Task: estimate the r2SCAN on HSE06 geometries result for an O–O defect pair (O<sub>i</sub>–O<sub>C</sub>) in 4H-silicon carbide (4H, charge state +1, S = 1/2, hexagonal C site, approximately Cs symmetry) (remark: this charge is never the stable one).
Answer: summed spin population Σρ(C) 0.20 electrons, summed spin population Σρ(O) 0.12 electrons and summed spin population Σρ(Si) 0.68 electrons